Computed values

At the HSE06 level, tetragonal manganese tantalate (MnTa2O6) (#136) shows a total magnetic moment per atom of 0.00 μB per atom.

According to HSE06, monoclinic RbSbS3 (#4) has a calculated band gap of 2.48 eV.

According to r²SCAN, for its lowest face, triclinic Hf11N12 (#2) has a surface energy γ of 1.47 J m-2 and an electron work function of 2.22 eV.

At the r2SCAN level, tetragonal Na2LiRhH4 (#139) shows a total magnetic moment per atom of 0.00 μB per atom.

According to the study of doping limits (r²SCAN+rVV10, against HSE06's band edges), Be2GeSiP4 (I-4) has an n-type doping limit (E_CBM − E_F) of -0.37 eV and an E_pin(p-type) − E_VBM of -0.09 eV.

At the HSEsol level, cubic Hg27S26Br (#216) shows an E_f of -0.27 eV/atom.

According to r²SCAN, against HSE06's band edges, a hydrogen interstitial (H(i)) in monoclinic SrCaZn2As3 (#12) has a donor ionization energy ΔE_D from the conduction band edge of 0.62 eV, an energy separation between the deepest defect level and the nearest band edge of 0.21 eV, an acceptor charge transition level referenced to the VBM of 0.21 eV and a H⁺ interstitial formation energy at the valence band edge of 1.18 eV.

According to RPBE, a monoclinic K3GeTe3(0 1 0) slab (#12) (remark: relaxed again to a volume 11% larger than its try's) has an E_ads(C) from RPBE of 5.02 eV.